First-principles data

Calculations on orthorhombic La4N2S3 [Pnnm] with PET-OMat-S (machine-learned potential) yield a cell volume per atom of 24.0 A^3/atom.